rev-vdW-DF2 predicts that a layer of N adatoms on ScSi(010) with Sc/Si termination (c < a < b setting) (supercell area of 1.16 nm²) (remark: the surface itself rearranges; lies above a mixture of thinner and denser layers in rev-vdW-DF2; the thin slab's top layer has slid) has a surface work function at 12.0 adsorbates/nm² of 3.39 eV and a Δq_Bader per adsorbate (mean, negative for electron gain) at 12.0 nm⁻² of -2.04 e.